DFT results

Formula	Symmetry	Case	Method	Remark	Result
GeSc₂SeTe₃	Imm2, #44	(010) surface plane, film 8.8 angstroms in thickness	PBE	-	mean distance to the nearest neighbour 2.722 Å; distance between the film's outermost nuclei 6.387 Å; shortest distance between two atoms 2.594 Å
Bi2Te3	R-3m	sheet, 2 layers	PBE+D3(BJ)	-	mean distance to the nearest neighbour 3.097 Å; height between the outermost atoms 17.72 Å; mean spacing of the layers 10.17 Å
NbTaMo₂	Fm3̄m, #225	(110) surface plane, film 4.5 angstroms in thickness	PBEsol	-	mean distance to the nearest neighbour 2.631 Å; distance between the film's outermost nuclei 2.158 Å; shortest distance between two atoms 2.630 Å
ScCuSi	P-62m	(10-10) surface, 16.4 Å film	PBEsol	-	mean distance to the nearest neighbour 2.530 Å; distance between the film's outermost nuclei 15.49 Å; shortest distance between two atoms 2.397 Å
HfZrO4	-	(010) film, about 10 Å thick (on the ordered crystal's own axes), with Se for the outermost O	PBE	-	mean distance to the nearest neighbour 2.216 Å; height between the outermost atoms 10.36 Å; distance from a replaced site to the nearest atom of the rest of the film 2.841 Å
Ru2Ni	P-3m1	(11-20) surface, 5.3 Å film	PBEsol	-	mean distance to the nearest neighbour 2.459 Å; distance between the film's outermost nuclei 3.651 Å; shortest distance between two atoms 2.440 Å
MgPb₄SnS₆	P2/m, #10	(110) surface plane, film 3.6 angstroms in thickness	PBE	-	mean distance to the nearest neighbour 2.609 Å; distance between the film's outermost nuclei 3.045 Å; shortest distance between two atoms 2.537 Å
SnBi	-	(100) slab, ~9 Å thick, outermost Sn replaced by Ge	PBE	-	mean distance to the nearest neighbour 3.077 Å; height between the outermost atoms 6.032 Å; distance from a replaced site to the nearest atom of the rest of the film 3.031 Å
Ge₂BiSbTe₅	Cm, #8	(010) surface plane, film 12.3 angstroms in thickness	PBE	-	mean distance to the nearest neighbour 2.824 Å; distance between the film's outermost nuclei 10.01 Å; shortest distance between two atoms 2.740 Å
PbCdS₂	R3̄m, #166	(112̄0) surface plane, film 6.0 angstroms in thickness	PBEsol	-	mean distance to the nearest neighbour 2.591 Å; distance between the film's outermost nuclei 4.096 Å; shortest distance between two atoms 2.454 Å
Sr2NiMoO6	I4/m	(100) surface, 11.1 Å film	PBE	not the ground state	mean distance to the nearest neighbour 2.000 Å; distance between the film's outermost nuclei 11.13 Å; shortest distance between two atoms 1.762 Å
platinum disulfide	P3̄m1, #164	two-dimensional crystal, thickness 1 layer	PBE+D3(BJ)	-	mean distance to the nearest neighbour 2.390 Å; height between the outermost atoms 2.483 Å; lattice constant a 3.537 Å
CdZn₂Te₃	P3m1, #156	(112̄0) surface plane, film 4.5 angstroms in thickness	PBE	-	mean distance to the nearest neighbour 2.634 Å; distance between the film's outermost nuclei 2.996 Å; shortest distance between two atoms 2.594 Å
Ag₂CuIn	I4̄m2, #119	(100) surface plane, film 8.1 angstroms in thickness	PBEsol	-	mean distance to the nearest neighbour 2.747 Å; distance between the film's outermost nuclei 6.390 Å; shortest distance between two atoms 2.697 Å
B20 manganese monosilicide	-	(001) surface plane, film 8.9 angstroms in thickness	PBEsol	-	mean distance to the nearest neighbour 2.310 Å; distance between the film's outermost nuclei 7.542 Å; shortest distance between two atoms 2.273 Å
MgHgZnTe₃	P3m1, #156	(112̄0) surface plane, film 6.7 angstroms in thickness	PBEsol	-	mean distance to the nearest neighbour 2.674 Å; distance between the film's outermost nuclei 5.028 Å; shortest distance between two atoms 2.575 Å
NaCu₄Sb₂	R3̄m, #166	(112̄0) surface plane, film 10.7 angstroms in thickness	PBE	-	mean distance to the nearest neighbour 2.635 Å; distance between the film's outermost nuclei 9.305 Å; shortest distance between two atoms 2.474 Å
beta-tin	-	(100) surface plane, film 14.8 angstroms in thickness	PBE	-	mean distance to the nearest neighbour 3.022 Å; distance between the film's outermost nuclei 11.84 Å; shortest distance between two atoms 3.020 Å
Ag	-	(10-10) film, about 10 Å thick, with Pd for the outermost Ag	PBEsol	doubtful	mean distance to the nearest neighbour 2.730 Å; height between the outermost atoms 7.335 Å; distance from a replaced site to the nearest atom of the rest of the film 2.696 Å
Janus SnSSe	-	two-dimensional crystal, 5-layer	PBE+D3(BJ)	-	mean distance to the nearest neighbour 2.639 Å; height between the outermost atoms 26.78 Å; mean spacing of the layers 5.925 Å
IrPtO₄	P4̄2₁m, #113	(100) surface plane, film 9.1 angstroms in thickness	PBE	-	mean distance to the nearest neighbour 1.971 Å; distance between the film's outermost nuclei 9.005 Å; shortest distance between two atoms 1.927 Å
LaCu₂In	Fm3̄m, #225	(110) surface plane, film 4.8 angstroms in thickness	PBEsol	-	mean distance to the nearest neighbour 2.689 Å; distance between the film's outermost nuclei 2.964 Å; shortest distance between two atoms 2.603 Å
Al2Ga4Se5S	-	sheet	PBEsol	-	mean distance to the nearest neighbour 2.402 Å; height between the outermost atoms 4.879 Å; lattice constant a 6.433 Å; lattice constant b 6.436 Å; mean distance from Al to its 4 nearest neighbours 2.428 Å; mean distance from Ga to its 4 nearest neighbours 2.466 Å
m-hafnium oxide	-	(001) surface plane, film 5.2 angstroms in thickness	r2SCAN	-	mean distance to the nearest neighbour 1.977 Å; distance between the film's outermost nuclei 4.453 Å; shortest distance between two atoms 1.964 Å